Calculated properties

1. orthorhombic InBr (space group Cmcm), +2% [100] uniaxial strain: DFT (LDA) (remark: without LO-TO splitting) top optical phonon 112 cm-1
2. B1 ZrN, biaxially strained by +1.2% in the (001) plane: DFT (PBEsol) (remark: without LO-TO splitting) top optical phonon 510 cm-1
3. orthorhombic In2Ga2SeTe3 (space group Fmm2): DFT (PBE) (remark: without LO-TO splitting) top optical phonon 234 cm-1
4. cubic TiMoCo2 (space group Fm-3m): DFT (PBE) (remark: without LO-TO splitting) top optical phonon 239 cm-1
5. trigonal LaAlPAs (space group P3m1): MACE-MPA-0 (machine-learned potential) (remark: without LO-TO splitting) top optical phonon 337 cm-1
6. orthorhombic SnSi7 (space group Amm2), biaxially strained by -1% in the (001) plane: DFT (PBEsol) (remark: doubtful: differences from other cells or methods may come from unequal k-meshes, smearings or other settings; without LO-TO splitting) top optical phonon 492 cm-1
7. cubic SiGe7 (space group P-43m), +1.6% (111) biaxial strain, out-of-plane dimension fixed: GFN1-xTB (tight binding) (remark: without LO-TO splitting) top optical phonon 290 cm-1
8. delta′-LiAl3, +0.75% [111] uniaxial strain: CHGNet 0.3.0 (machine-learned potential) (remark: without LO-TO splitting) top optical phonon 332 cm-1